* H₂O on Mo(110) with 15.2 preadsorbed O atoms per nm², 1.12 nm² cell: r2SCAN+rVV10//rev-vdW-DF2 (remark: the same calculation in rev-vdW-DF2 missed its lab check on clean surfaces; the surface itself rearranges) adsorption energy (negative if bound) -1.05 eV, change in adsorption energy from the clean surface (positive if weaker) -0.26 eV
* HCl on 1 ML H-capped 4H-SiC(0001) (one H atop each top Si), coverage 1.02 per nm², intact: rev-vdW-DF2//r2SCAN+rVV10 (remark: not checked against measurements) adsorption energy (negative if bound) -0.12 eV